With transition-state theory on r²SCAN+rVV10, we obtain for the reaction O-H* + WF6 → O-WF5* + HF at a full inhibitor layer of bis(dimethylamino)dimethylsilane (bound by SiMe2(NMe2)2 + H* → SiC4H12N* + C2H7N; 2.1 per nm²) on non-crystalline SiO₂ with 4.1 surface OH groups per square nanometer (surface cell area 1.45 nm², p = 10 Pa) (remark: not checked against measurements; one patch of a glass that a learned potential made; the slab has a lower form; with estimated vibrations) a log10 of the net rate per site in s⁻¹, ignoring competing reactions (250 °C) of -7.3, a log10 of the net rate per site in s⁻¹, ignoring competing reactions (400 °C) of -6.0 and a log10 of the net rate per site in s⁻¹, ignoring competing reactions (550 °C) of -5.1.